| Crystal | Symmetry | Theory | Remark | Enthalpy of formation [eV atom⁻¹] |
|---|---|---|---|---|
| Tl4O4Cl2IBr | Fmm2 | SevenNet-0+D3(BJ) (machine-learned potential) | - | -0.75 |
| RbKCd2As2 | P4mm | DFT-PBEsol | - | -0.40 |
| VCu2 | Cmcm | DFT-PBEsol | - | 0.16 |
| Cu2MoBr6 | R-3 | DFT (LDA) | doubtful: it includes the strain energy of another functional's geometry | -0.66 |